Simulation summary

Formula	Symmetry	System	Theory	Remark	Result
rhombohedral BeRb4As2	R-3m, #166	-	SevenNet-l3i5 (machine-learned potential)	-	wavenumber of the lowest-lying optical phonon at the Brillouin zone centre (negative if imaginary) 33.26 1/cm
SrMoF6	I4/m	-	DFT-r2SCAN	-	maximum local spin moment 1.277 Bohr magnetons
MnGe4S2Se3	R3m	-	DFT-r2SCAN	not the ground state; without LO-TO splitting	ω_max(Γ) 259 1/cm
AlB2N3	P3m1	+1% uniaxial strain along [11-20], other dimensions held	optPBE-vdW	-	strain energy Es 1.116 meV atom⁻¹; uniaxial stress (tension positive) 5.014 GPa